Computed values

| Crystal | Symmetry | Method | γ_surf [J/m^2] |
|---|---|---|---|
| phosphorus oxynitride (100) surface | Cc | DFT (r2SCAN) | 1.3 |
| ordered Hg0.5Cd1.5InAsS2 (010) surface | Pm | DFT (r2SCAN) | 0.5 |